DFT results

crystal; space group; theory; remark; result
hexagonal MoBr3; P6_3/mcm, no. 193; Boltzmann equation in r²SCAN+U+rVV10; without scattering by spins; "lattice thermal conductivity along the least conductive direction at 300 K (BTE, r2SCAN+U) 0.56 W/m-K; ratio of κph along the most conductive direction to that along the least conductive (300 K, Boltzmann equation, r²SCAN+U) 19.23; directionally averaged lattice thermal conductivity κ_lat at 300 K from r2SCAN+U with van der Waals corrections 3.99 W/m-K"
monoclinic Ca2VCl6; C2/m, no. 12; Boltzmann equation in r²SCAN+U+rVV10; without scattering by spins; "lattice thermal conductivity along the least conductive direction at 300 K (BTE, r2SCAN+U) 0.68 W/m-K; Tr(κph)/3 at 300 K from the phonon Boltzmann equation at the r2SCAN+U level 3.48 W/m-K"
orthorhombic Na3MoO4; Pmn2_1, no. 31; Boltzmann equation in r²SCAN+U+rVV10; without scattering by spins; "lattice thermal conductivity along the least conductive direction at 300 K (BTE, r2SCAN+U) 1.90 W/m-K; ratio of κph along the most conductive direction to that along the least conductive (300 K, Boltzmann equation, r²SCAN+U) 2.18; Tr(κph)/3 at 300 K from the phonon Boltzmann equation at the r2SCAN+U level 2.97 W/m-K; average lattice thermal conductivity at 300 K for a grain size of 20 nm (r2SCAN+U+rVV10) 1.82 W/m-K"
monoclinic Dy2NiMnO6; P2_1/c, no. 14; Boltzmann equation in r²SCAN+U; without scattering by spins; "lattice thermal conductivity along the least conductive direction at 300 K (BTE, r2SCAN+U) 6.96 W/m-K; Tr(κph)/3 at 300 K from the phonon Boltzmann equation at the r2SCAN+U level 7.32 W/m-K"
trigonal FeIrBr6; P-31c, no. 163; Boltzmann equation in r²SCAN+U+rVV10; without scattering by spins; "lattice thermal conductivity along the least conductive direction at 300 K (BTE, r2SCAN+U) 0.78 W/m-K; κL,max/κL,min (300 K, r2SCAN+U+vdW) 4.67; Tr(κph)/3 at 300 K from the phonon Boltzmann equation at the r2SCAN+U level 2.68 W/m-K"
Mg4VO5; I4/m; Boltzmann equation in r²SCAN+U; without scattering by spins; "lattice thermal conductivity along the least conductive direction at 300 K (BTE, r2SCAN+U) 33.17 W/m-K; Tr(κph)/3 at 300 K from the phonon Boltzmann equation at the r2SCAN+U level 33.60 W/m-K; κl,avg at T = 300 K and grain size d = 50 nm from r²SCAN+U 14.8 W/m-K"